Computed values

According to r²SCAN+rVV10, scandium-doped wurtzite GaN (50% of cation sites) with dopants only in alternate basal planes (stress-free, Ga24Sc24N48 cell) has a density ρ of 4.629 g/cm³, an effective polar phonon wavenumber perpendicular to c of 529 cm⁻¹ and an effective polar phonon frequency along c of 466 cm⁻¹.

According to r²SCAN+rVV10, polar orthorhombic (Pca21) Hf0.5Zr0.5O2 with Ga on 6.25% of the cation sites and compensating vacancies on 1.56% of the O sites ((111) film at +1% biaxial strain, one quasi-random Hf15Zr15Ga2O63 cell) has a density ρ of 8.003 g/cm³ and an effective polar phonon frequency of 288 cm⁻¹.

According to DFT (PBEsol), chemical (antisite) disorder in orthorhombic Ni$_{2}$Si (Pnma) (long-range order parameter 0.51, where 1 is ordered and 0 random) (remark: the lattice partly rebuilt itself on relaxing; a cell changed shape, which a film might not allow) has a density ρ of 7.51 g/cm³ and a volume change relative to the perfect crystal with the same number of lattice sites (uncertainty at least 0.5 percentage points) of 1.3 %.

According to r²SCAN+rVV10, tetragonal (P42/nmc) Hf0.5Zr0.5O2 with Ba on 6.25% of the cation sites and compensating vacancies on 3.12% of the O sites (clamped to the polar phase's (111) plane at -2% biaxial strain, in its own lowest orientation, one quasi-random Hf15Zr15Ba2O62 cell) (remark: the tetragonal cell is distorted, and is tetragonal only on average) has a density ρ of 8.119 g/cm³ and an effective polar phonon frequency of 281 cm⁻¹.